Computed values

DFT-HSE06 predicts that BrCl2CuIRb2 (Amm2, #38) (remark: not the ground state; doubtful: two programs disagree under PBEsol) has a maximum spin magnetic moment on a single atom of 0.525 μ_B.
HSEsol predicts that MgMnIrPt (F-43m) (remark: not the ground state) has a second-order elastic constant C44 of 117.0 GPa, a maximum spin magnetic moment on a single atom of 4.210 μ_B, an isotropic Poisson ratio (VRH) of 0.304, a longitudinal sound velocity v_l (polycrystalline) of 4.584 km/s, a transverse elastic wave velocity in the polycrystal of 2.432 km/s and a Debye temperature (elastic) of 332.0 K.
PET-OMat-S (machine-learned potential) predicts that AgCuGaY (F-43m, #216) has an E_form of -0.30 eV per atom.
DFT-HSE06 predicts that AlLaOSi (P63mc, #186) (pressurized to 2.5 GPa) has a dilatation ΔV/V of -2.487 %.
SevenNet-0+D3(BJ) (machine-learned potential) gives Ca2ZnO3 (P-3m1) a lowest q = 0 optical phonon frequency ν_opt (minus sign if imaginary) of 107.2 cm-1.
DFT (LDA) gives ClHSTi (R3m, #160) (under biaxial strain of -0.8% in the (0001) plane) an electron effective mass of 1.11 m_e.
In the lab, SiBr4 (cubic, Pa-3) at ambient pressure shows a density of 3.292 g/cm³ (194 K). HSE06+D3 predicts that tetrabromosilane (I-43m, #217) (pressurized to 1 GPa) has a unit-cell parameter a of 7.115 Å, a volumetric mass density of 3.206 g/cm^3, an average nearest-neighbor distance of 2.182 Å, a shortest bond length from Si to its first coordination sphere of 2.182 Å and a maximum first-shell bond length around silicon of 2.182 Å.
rVV10 gives urea phase IV (CH4N2O) (remark: without LO-TO splitting) a highest phonon wavenumber at q = 0 (without LO–TO splitting) of 3478 cm-1.